Simulation summary

PW91 predicts that Sn$_{3}$Si (P-4m2) (remark: doubtful: it includes the strain energy of another functional's geometry) has an enthalpy of mixing ΔH$_{mix}$ with respect to pure Fd-3m silicon and Fd-3m tin of 110.1 meV atom⁻¹.